Compound & Symmetry & System & Functional & Remark & Result \\
\hline
zirconium(IV) oxide & Pca2$_1$, no. 29 & Co$_{\mathrm{i}}$ & DD-RSH-CAM & a lower state may be missing; less sure for a partly filled d or f shell; this method missed its lab check & charge-state transition level (0/-) referenced to the VBM 6.07 eV; charge-state transition level (0/-) under the CBM 0.40 eV \\
In on Mo's site in free-standing monolayer 2H-MoSe2 & - & - & HSE06 & such values missed their lab check & charge-state transition level (0/-) referenced to the VBM 1.21 eV; charge-state transition level (0/-) under the CBM 0.77 eV; defect level ε(0/-1) with respect to the vacuum level -4.52 eV \\
Ni substituting for W in free-standing monolayer 2H-WSe$_2$ & - & - & dielectric-dependent range-separated hybrid r2SCAN & such values missed their lab check & charge-state transition level (-/2-) referenced to the VBM 2.41 eV; charge-state transition level (-/2-) under the CBM 0.17 eV; defect level ε(-1/-2) with respect to the vacuum level -3.36 eV \\
InAl7N8 & Cm & Er on In's site, an ordered alloy & HSE06 & the host's gap may be too narrow; 4f levels left out & charge-state transition level (+/0) referenced to the VBM 0.24 eV; charge-state transition level (+/0) under the CBM 4.31 eV \\